{"formula": "Ag4Sn", "sg": "I4/m", "case": "(110) surface, 13.8 Å film", "xc": "PBEsol", "γ_surf [J m⁻²]": 1.10}
{"formula": "VAlF5", "sg": "Immm", "case": "(001) surface, 3.8 Å film", "xc": "PBEsol+U", "remark": "doubtful: it includes the strain energy of another functional's geometry", "γ_surf [J m⁻²]": 1.20}
{"formula": "Ba4SSe3(11-20) slab", "sg": "R-3m", "case": "6.9 Å slab", "xc": "HISS", "remark": "doubtful: it includes the strain energy of another functional's geometry", "γ_surf [J m⁻²]": 0.74}
{"formula": "Ti3Cu4Al2(11-20) slab", "sg": "P-3m1", "case": "8.5 Å slab", "xc": "SevenNet-l3i5 (machine-learned potential)", "γ_surf [J m⁻²]": 1.49}
{"formula": "V4ZnAlC2(11-20) slab", "sg": "P-6m2", "case": "7.2 Å slab", "xc": "r2SCAN+D3(BJ)", "remark": "doubtful: it includes the strain energy of another functional's geometry", "γ_surf [J m⁻²]": 3.30}
{"formula": "LaCuRhGe2(100) slab", "sg": "I-4m2", "case": "6.3 Å slab", "xc": "r2SCAN", "γ_surf [J m⁻²]": 1.30}
{"formula": "Rh3Ga2Al2(0001) slab", "sg": "R-3m", "case": "20.2 Å slab", "xc": "LDA", "remark": "doubtful: it includes the strain energy of another functional's geometry", "γ_surf [J m⁻²]": 1.48}
{"formula": "BaPdCuGa2(110) slab", "sg": "P4/nmm", "case": "10.9 Å slab", "xc": "HSE06", "remark": "doubtful: it includes the strain energy of another functional's geometry", "γ_surf [J m⁻²]": 0.78}
{"formula": "CaHg2", "sg": "P6/mmm", "case": "(11-20) surface, 4.9 Å film", "xc": "r2SCAN+D3(BJ)-ATM+SOC", "γ_surf [J m⁻²]": 0.90}
{"formula": "YFeB", "sg": "P4/nmm", "case": "(101) surface, 12.7 Å film", "xc": "HSE06", "remark": "doubtful: it includes the strain energy of another functional's geometry", "γ_surf [J m⁻²]": 1.75}
{"formula": "Sr3YZn4(110) slab", "sg": "P4/mmm", "case": "10.6 Å slab", "xc": "PBEsol", "γ_surf [J m⁻²]": 0.71}
{"formula": "MgSe2(010) slab", "sg": "C2/m", "case": "8.9 Å slab", "xc": "r2SCAN", "remark": "doubtful", "γ_surf [J m⁻²]": 0.51}
{"formula": "MgLa2(001) slab", "sg": "Cmcm", "case": "14.3 Å slab", "xc": "r2SCAN", "remark": "doubtful: the cells may differ in a second way, such as a distortion that only some of them made, so their differences needn't come from the stated change", "γ_surf [J m⁻²]": 0.79}
{"formula": "PdAu2Zn2(10-11) slab", "sg": "R-3m", "case": "10.8 Å slab", "xc": "r2SCAN", "γ_surf [J m⁻²]": 1.29}
{"formula": "Sc2FeAg", "sg": "P4/mmm", "case": "(110) surface, 6.6 Å film", "xc": "WC", "remark": "doubtful: it includes the strain energy of another functional's geometry", "γ_surf [J m⁻²]": 1.75}
{"formula": "Sc5SiTe4(100) slab", "sg": "I4/m", "case": "18.2 Å slab", "xc": "HSE06", "remark": "doubtful: it includes the strain energy of another functional's geometry", "γ_surf [J m⁻²]": 0.82}
{"formula": "Ti2Mn3Si(10-10) slab", "sg": "P6_3/mmc", "case": "4.1 Å slab", "xc": "PBEsol+SOC", "γ_surf [J m⁻²]": 3.01}
{"formula": "Sc3SnO(100) slab", "sg": "P4/mbm", "case": "12.3 Å slab", "xc": "optB86b-vdW", "remark": "doubtful: it includes the strain energy of another functional's geometry", "γ_surf [J m⁻²]": 1.47}
{"formula": "MgZrPd2", "sg": "Fm-3m", "case": "(110) surface, 9.2 Å film", "xc": "r2SCAN+D3(BJ)-ATM", "γ_surf [J m⁻²]": 1.61}
{"formula": "Ti6GaN(11-20) slab", "sg": "R-3", "case": "7.7 Å slab", "xc": "PBEsol", "γ_surf [J m⁻²]": 2.30}
{"formula": "Fe3Ir(0001) slab", "sg": "R-3m", "case": "4.3 Å slab", "xc": "PBEsol", "γ_surf [J m⁻²]": 2.95}
{"formula": "CaMnF6(001) slab", "sg": "Fm-3m", "case": "8.1 Å slab", "xc": "r2SCAN", "γ_surf [J m⁻²]": 0.31}
{"formula": "MgSc3Ir2", "sg": "P4/mmm", "case": "(110) surface, 8.8 Å film", "xc": "r2SCAN+SOC", "remark": "doubtful: it includes the strain energy of another functional's geometry", "γ_surf [J m⁻²]": 1.47}
{"formula": "In2SbBi(110) slab", "sg": "I-42d", "case": "9.4 Å slab", "xc": "SCAN", "remark": "doubtful: it includes the strain energy of another functional's geometry", "γ_surf [J m⁻²]": 0.41}
{"formula": "RhSn2", "sg": "I4/mcm", "case": "(101) surface, 8.5 Å film", "xc": "PET-OMat-S (machine-learned potential)", "γ_surf [J m⁻²]": 0.80}
{"formula": "BaGaAl(11-20) slab", "sg": "P-6m2", "case": "13.3 Å slab", "xc": "r2SCAN+D3(BJ)-ATM", "γ_surf [J m⁻²]": 0.99}
{"formula": "Nb2Mo3Si10", "sg": "Fmmm", "case": "(001) surface, 11.4 Å film", "xc": "HSE06", "remark": "doubtful: it includes the strain energy of another functional's geometry", "γ_surf [J m⁻²]": 2.19}
{"formula": "BaPdAs(11-20) slab", "sg": "P-6m2", "case": "6.5 Å slab", "xc": "rev-vdW-DF2", "γ_surf [J m⁻²]": 0.92}
{"formula": "Li2SnO3(100) slab", "sg": "Cmc2_1", "case": "5.0 Å slab", "xc": "LDA", "remark": "doubtful: it includes the strain energy of another functional's geometry", "γ_surf [J m⁻²]": 0.71}
{"formula": "Sr2Pb(001) slab", "sg": "Pnma", "case": "15.1 Å slab", "xc": "LDA", "remark": "doubtful: it includes the strain energy of another functional's geometry", "γ_surf [J m⁻²]": 0.70}
{"formula": "Ge2Si2C(010) slab", "sg": "Cm", "case": "3.6 Å slab", "xc": "PBEsol", "γ_surf [J m⁻²]": 0.97}
{"formula": "Li3TbBi2(10-10) slab", "sg": "P-3m1", "case": "8.0 Å slab", "xc": "HSE06", "remark": "doubtful: it includes the strain energy of another functional's geometry", "γ_surf [J m⁻²]": 0.86}